1. amorphous Al2O3 with 7.2 OH per nm², N atom (bonded to H, C and N; donating an H bond to O) of intact adsorbed 1,2,4-triazole, coverage 0.90 per nm²: HSE06 ΔSCF on r2SCAN+rVV10 geometries (remark: one small patch, and a learned potential made the glass; the surface is metastable, as it has a lower form) E_B(N 1s) (adsorbate-free surface E_vac = 0, calibrated to one experimental line) 407.09 eV